A top Y atom (originally bonded to 8 F) carrying 1 CO on YF$_3$(010) (1.66 nm² supercell) was studied in r2SCAN+rVV10, where its Bader charge of the Y atom equals 2.41 e, its combined Bader charge of the ligands equals 0.03 e, its outward relaxation of the Y atom equals 0.05 angstrom, its shortest Y–surface bond length equals 2.25 angstrom and its number of bonds anchoring the yttrium atom to the surface that remain equals 8.